DFT results

We ran r²SCAN on neutral H(i) in Zn2PBr [No. 122] (vs. pure elements, 32 atoms/cell) and found that its defect formation energy is 1.81 eV.